DFT results

With r²SCAN, we obtain for La7Y5Nb4O28 (Pm) a mean net atomic charge of La from Bader analysis of 2.15 e, a mean net atomic charge of Y from Bader analysis of 2.25 e, a mean net atomic charge of Nb from Bader analysis of 2.89 e and a mean net atomic charge of O from Bader analysis of -1.35 e.
With r2SCAN+U, we obtain for Ac2ScVO6 (P2_1/c) an E_above_hull of 5 meV per atom, a mass density of 8.07 g cm⁻³ and a formation energy E_f calculated with spin–orbit coupling (SOC) of -3.578 eV atom⁻¹.
Calculations on UPu5P6 (C2/m) with r²SCAN yield a mean net atomic charge of U from Bader analysis of 1.75 e, a mean net atomic charge of Pu from Bader analysis of 1.56 e and a mean net atomic charge of P from Bader analysis of -1.59 e.
With r²SCAN, we obtain for Mn3Pd12Ge (P4/mmm) an occupation n_3d per Mn atom of 5.4, an occupied Mn 3d band center relative to the Fermi level of -2.86 eV, an occupation n_4d per Pd atom of 9.3, an occupied Pd 4d band center relative to the Fermi level of -2.71 eV, an occupation n_4s per Ge atom of 1.5 and an occupied Ge 4s band center relative to the Fermi level of -8.48 eV.
With r2SCAN shifted to the HSE06 gap, we obtain for BaCmSi4N7 (P6_3mc) a direct-transition absorption onset at α = 1 × 10⁴ cm⁻¹ of 4.48 eV, a calculated absorption edge offset above Eg of 0.67 eV, a direct-transition absorption onset at α = 10 × 10⁴ cm⁻¹ of 4.97 eV, an α_dir(589 nm) of 0.00 per μm and an ideal solar cell efficiency η (thickness L = 0.5 μm, direct absorption) of 0.0 %.
With HSE06, we obtain for Rb4U3NbO12 (Im-3m) a size of the largest magnetic moment inside any uranium atomic sphere of 0.89 μB.
Calculations on La3Ni4P4 (Immm) with r²SCAN yield a lightness in the CIE L*a*b* color space of 72, a CIELAB a* of -2, a color parameter b* of 3 and a C* value in CIELAB color space of 4.
With r²SCAN, we obtain for Zr3TlS (Cmcm) a mean net atomic charge of Zr from Bader analysis of 1.17 e, a mean net atomic charge of Tl from Bader analysis of -1.66 e and a mean net atomic charge of S from Bader analysis of -1.86 e.
Calculations on NiRh3Ge (Cmcm) with r²SCAN yield a mean Ni Bader volume of 10.0 Å³, a mean Rh Bader volume of 14.7 Å³ and a mean Ge Bader volume of 11.7 Å³.
Calculations on La3In2Al (P-3m1) with r²SCAN yield a DOS at EF of 0.35 per eV per atom.
Calculations on EuCu2Sb2 (P4/nmm) with r²SCAN yield an occupation n_5d per Eu atom of 1.7, an occupation n_4f per Eu atom of 6.9, an occupied Eu 4f band center relative to the Fermi level of -0.40 eV, an occupation n_3d per Cu atom of 9.8, an occupied Cu 3d band center relative to the Fermi level of -3.34 eV and an occupation n_5s per Sb atom of 1.6.
Calculations on Zr2PdGa3 (P6_3/mmc) with r²SCAN yield an occupation n_4p per Ga atom of 2.3 and an occupied Ga 4p band center relative to the Fermi level of -3.57 eV.